DFT results

Compound & Case & Method & Remark & ¹⁷O QCC (C_Q) [MHz] \\
\hline
amorphous-phase InGaZnO4 & O atom (bonded to 2 Ga and 1 Zn at 1.83 to 1.91 Å), defect-free, quenched sample 6 & r²SCAN with semicore states & such values missed their lab check; a learned potential made the glass & 5.39 \\